Computed values

Crystal	Space group	System	Method	Remark	Result
ordered Sr0.5Ca0.5B2C2	#97	-	PBEsol	-	longitudinal speed of sound in a polycrystal 8.979 km/s; transverse speed of sound in a polycrystal 5.415 km/s; elastic Debye temperature 801.0 K
Sc2InAlGa2N6	#6	-	SOGGA	-	energy of formation -0.9 eV/atom
Pd2CuSn2	#164	-	BEEF-vdW	-	lowest optical phonon at the zone centre (negative if imaginary) 73.49 cm⁻¹
ordered BeZnSe1.5Te0.5	#160	-	PBEsol	-	computed band gap 1.0 eV
TiMoS3Te	P3m1	at 4 GPa	r²SCAN+D3(BJ)	-	lowest optical phonon at the zone centre (negative if imaginary) 36.63 cm⁻¹
Ba6Se3TeS2	#12	-3% biaxial strain parallel to (001)	PBEsol	-	volume 34 Å³/atom
Ag2CdO4	#88	-	PBEsol	without LO-TO splitting	top optical phonon 611 cm-1
Sc2TaNbO8	C2	-	PBEsol	-	volume 11 Å³/atom
LiNbO3-type ZnTiO3	-	uniaxial [1-100] strain of -1.6%	rigid-ion Morse (force field)	-	energy relative to the unstrained cell 2.381 meV/atom; uniaxial stress, positive in tension -4.759 GPa
Cs2CrF5	#123	-	PBEsol	-	volume 21 Å³/atom
VPbO2	R-3m	-	LDA	-	net moment 0.4 μB/atom
In4N3P	#156	-	BEEF-vdW	-	volume 19 Å³/atom
CaZrP2O8	#12	-	HSE06	-	computed smallest direct gap 5.570 eV
RbTlBa2Br6	#146	-	PBEsol	-	computed band gap 4.3 eV
Ac4N2SeO2	#12	-	TM	-	volume 24 Å³/atom
KSbF6	#225	-	PBEsol	-	energy of formation -2.6 eV/atom